First-principles data

compound & space group & system & method & remark & result \\
\hline
orthorhombic Fe3 Ni5 & Cmmm, no. 65 & - & r2SCAN+DMFT at 600 K with a fixed double counting & - & relative change in resistivity for a tenfold reduction in the assumed scattering rate 6 %; DMFT-calculated S²/ρ in the PM phase at 600 K 1.1 μW/(cm K²); paramagnetic DMFT electronic thermal conductivity at 600 K 17.8 W/m·K \\
Ba3In3N5 & C2/c & - & r2SCAN meta-GGA & - & B$_{0}$ 66 GPa \\
NbTcBe4 & F-43m & - & r2SCAN meta-GGA & - & B$_{0}$ 197 GPa \\
tetragonal S4 Sc5 Si1 & I4/m, no. 87 & - & anisotropic Eliashberg theory in r2SCAN & - & anisotropic Migdal–Eliashberg critical temperature T$_{c}$ (r²SCAN, SOC-corrected where applicable) 0.2 K \\
Hg2CdSe2S & Cmc21 & - & HSE06 hybrid DFT & - & calculated minimum direct band gap 0.62 eV \\
trigonal Ca1 F6 Zn2 & P-31m, no. 162 & - & HSE06 hybrid DFT & - & calculated band gap 7.25 eV \\
orthorhombic Mg4 Se3 Te1 & Pmn2$_{1}$, no. 31 & - & HSE06 hybrid DFT & - & calculated minimum direct band gap 3.44 eV \\
LiTm2Rh3 & P-3m1 & - & r2SCAN meta-GGA & 4f levels left out & calculated band gap 0.00 eV \\
LaIrCu & Imma & (001) surface & r2SCAN meta-GGA & - & work function φ 2.97 eV \\
ZrRu3C & Pm-3m & - & DFT (PBEsol) & - & phonon-limited resistivity along the most conductive direction at 300 K, including spin-orbit coupling 10.35 μΩ-cm; electrical resistivity anisotropy ratio (max/min) including spin-orbit coupling 1.00; ρ$_{ph}$(77 K) from Ziman's formula (SOC included) 1.19 μΩ-cm; relative temperature coefficient of the electron-phonon resistivity, d(ln ρ)/dT, at 300 K with spin-orbit coupling (SOC) 0.382 % per K; Drude relaxation time at 300 K with spin-orbit coupling 25.8 fs; ħω_p (PBEsol+SOC) 4.28 eV \\
Cu3TaTeS3 & R3m & - & r2SCAN+rVV10 with independent particles and HSE06's gap, at 589 nm & - & birefringence at 589 nm (if below the direct band gap) 0.130; refractive index n at 589 nm (below the direct band gap) 2.88 \\
double perovskite Gd$_{2}$ZnTiO$_{6}$ & - & - & r2SCAN+U & - & V/N 11.7 Å3/atom \\
trigonal Ga3 O14 Sb1 Si2 Sr3 & P321, no. 150 & - & G0W0 from r2SCAN (with r2SCAN's spin-orbit coupling added) & - & calculated spin-orbit-corrected G0W0 minimum direct gap 6.63 eV; calculated difference between the direct and fundamental band gaps (G0W0+SOC) 0.09 eV \\
orthorhombic As1 Cd1 P1 Si1 & I2$_{1}$2$_{1}$2$_{1}$, no. 24 & - & HSE06 with spin-orbit coupling & - & E$_{g}$,dir − E$_{g}$ (HSE06+SOC) 0.00 eV; HSE06 band gap reduction due to spin-orbit coupling 0.03 eV \\
trigonal O15 Sr5 Ta4 & P-3c1, no. 165 & - & a fit to the RPA's screening (on r2SCAN's bands) & - & inverse screening length μ 1.40 Å⁻¹ \\
rhombohedral Sb3 Y4 & R-3m, no. 166 & non-spin-polarized & optB86b-vdW & - & heat of formation -0.95 eV atom⁻¹ \\